At the MACE-MPA-0 (machine-learned potential) level, NiAg2Al5 in Pmm2 shows a lowest optical phonon at the zone centre (negative if imaginary) of 53.90 cm⁻¹.

At the PW91 level, rock-salt indium nitride in Fm-3m shows a bulk modulus of 162 GPa. Measurements on it find a bulk modulus of 170 GPa (rocksalt).

At the DFT-PBEsol level, a (0001)-oriented surface of ScAu3 in P63/mmc (film 7.2 angstroms in thickness) (remark: doubtful) shows a density of states within about 0.2 eV of the Fermi level of 0.653 states/eV per atom.

At the PET-OMat-S (machine-learned potential) level, CsTiBr3 in P63/mmc shows an energy of formation of -1.5 eV/atom.

At the DFT (LDA) level, Tl3VSe2S2 in Fmm2 shows a calculated band gap of 1.2 eV.

According to HSEsol, an In atom occupying a Pb lattice site (site 2 of 4) in Pb6SSe5 in P2/m (8.33% In substitution) (remark: doubtful) has a net spin moment of the cell of 0.000 μB and a largest spin moment on one atom of 0.000 μB.

According to DFT (r2SCAN), the (010) surface of Pb3Sn2S5 in C2/m (11.7 Å film) has a surface energy of 0.1 J/m2.

At the DFT-PBEsol level, Mn at a substitutional site in cobalt in Fm-3m (1-in-27 replacement) shows a lattice constant a of 3.478 Å, a mean distance from the doped site to its 12 nearest neighbours of 2.488 Å and a change in volume per atom of 0.708 %.